Computed values

formula & space group & system & functional & remark & result \\
\hline
Ti3CN2 & P21/m & neutral Ti vacancy (next to 2 C and 4 N), 24-atom cell & rev-vdW-DF2 & - & density of states within about 0.4 eV of the Fermi level 0.242 states/eV per atom \\
Ca$_{2}$GeO$_{4}$ & P2$_{1}$/c, No. 14 & Cl$_{\mathrm{O}}$ (site 2 of 4), 1 in 16 & PW91 & doubtful: it includes the strain energy of another functional's geometry & substitution energy 3.59 eV \\